| Compound | Space group | Theory | Remark | Enthalpy of mixing ΔH$_{mix}$ from the Fd$\bar{3}$m end members Sc$_{2}$ZnO$_{4}$ and Sc$_{2}$MgO$_{4}$ [meV atom⁻¹] |
|---|---|---|---|---|
| Mg1 O8 Sc4 Zn1 | F$\bar{4}$3m, No. 216 | HSE06 hybrid DFT | doubtful: it includes the strain energy of another functional's geometry | -0.752 |